Computed values

compound	space group	theory	net magnetic moment [μB per atom]
InGa2Al2Sb5	C2	HSEsol	0.0